Calculated properties

wurtzite AlN with Mg on 25% of the cation sites and Hf on 25% of the cation sites, with the dopants filling whole columns along c, stress-free, Al24Mg12Hf12N48 cell by r²SCAN (remark: the same calculation in r2SCAN+rVV10 missed its lab check) -> electromechanical coupling kt² 23.1 %
wurtzite ZnS doped with 41.7% Ca on the cation sites, stress-free, one quasi-random Zn28Ca20S48 cell by r2SCAN+rVV10 (remark: not checked against measurements) -> electromechanical coupling kt² 19.0 %
wurtzite ZnO doped with 8.33% Be on the cation sites, (0001) film at +3% biaxial strain, one quasi-random Zn44Be4O48 cell by r²SCAN (remark: not checked against measurements) -> electromechanical coupling kt² 15.7 %
wurtzite ZnO doped with 8.33% Cd on the cation sites, (0001) film at +3% biaxial strain, one quasi-random Zn44Cd4O48 cell by GGA-PBEsol (remark: not checked against measurements; the gap is narrow, which makes responses unsure) -> electromechanical coupling kt² 16.3 %
wurtzite ZnS with Cd on 8.33% of the cation sites, stress-free, one quasi-random Zn44Cd4S48 cell by r2SCAN+rVV10 (remark: not checked against measurements) -> electromechanical coupling kt² 0.5 %
wurtzite-structure ZnO with 8.33% cation-site occupancy by indium and 4.17% charge-compensating metal-site vacancies, stress-free, one quasi-random Zn42In4O48 cell by r²SCAN (remark: not checked against measurements) -> electromechanical coupling kt² 22.1 %
wurtzite-type Al0.67Sc0.33N with magnesium substituted on 2.08% and silicon on 2.08% of the cation sites, stress-free, one quasi-random Al30Sc16SiMgN48 cell by r2SCAN+rVV10 (remark: this method missed its lab check) -> electromechanical coupling kt² 20.9 %
wurtzite ZnS doped with 8.33% Ca on the cation sites, stress-free, one quasi-random Zn44Ca4S48 cell by LDA (remark: not checked against measurements) -> electromechanical coupling kt² 3.7 %